DFT results

A15 Nb3Pt (space group Pm-3n) by DFT-r2SCAN -> root-mean-square Fermi velocity 1.81 10⁵ m/s
orthorhombic Zr3Tc2Ge3 (space group Cmcm) by DFT-r2SCAN -> root-mean-square Fermi velocity 2.28 10⁵ m/s
tetragonal LuNi2Si2 (space group I4/mmm) by DFT-r2SCAN -> root-mean-square Fermi velocity 4.82 10⁵ m/s
cubic TiFeSn (space group F-43m) by DFT-r2SCAN -> root-mean-square Fermi velocity 4.11 10⁵ m/s, excess of the majority spin's squared plasma frequency over the minority's 0.2 eV²
ZrNi4P2 (space group P42/mnm) by DFT-r2SCAN -> root-mean-square Fermi velocity 2.45 10⁵ m/s
MgHfBi (space group P4/nmm) by DFT-r2SCAN -> root-mean-square Fermi velocity 6.00 10⁵ m/s, ratio of the middle to the lowest plasma frequency 3.7
NaTcO3 (space group Pm-3m) by DFT-r2SCAN -> root-mean-square Fermi velocity 4.47 10⁵ m/s
rhombohedral Sr3Hg6Cd5Te2 (space group R-3m) by r2SCAN+rVV10 -> root-mean-square Fermi velocity 7.58 10⁵ m/s, lowest plasma frequency of any direction 0.64 eV, resistivity times mean free path 25.9 10⁻¹⁶ Ω m², resistivity times mean free path, along the best axis 17.6 10⁻¹⁶ Ω m², resistivity times mean free path, along the worst axis 459.8 10⁻¹⁶ Ω m², difference between the highest and the lowest plasma frequency 4.22 eV
tetragonal Ti3P (space group I-4) by DFT-r2SCAN -> root-mean-square Fermi velocity 1.37 10⁵ m/s
cubic ScTiCo6 (space group Fm-3m) by DFT-r2SCAN -> root-mean-square Fermi velocity 3.56 10⁵ m/s, excess of the majority spin's squared plasma frequency over the minority's -1.1 eV²
AlB2-type CaGa2 by DFT-r2SCAN -> root-mean-square Fermi velocity 6.14 10⁵ m/s, ratio of the middle to the lowest plasma frequency 1.1
Pt4Si (space group P4/nmm) by DFT-r2SCAN -> root-mean-square Fermi velocity 6.00 10⁵ m/s
orthorhombic Mo3B4 (space group Immm) by DFT-r2SCAN -> root-mean-square Fermi velocity 5.52 10⁵ m/s
orthorhombic LuOsB2 (space group Pnma) by DFT-r2SCAN -> root-mean-square Fermi velocity 2.24 10⁵ m/s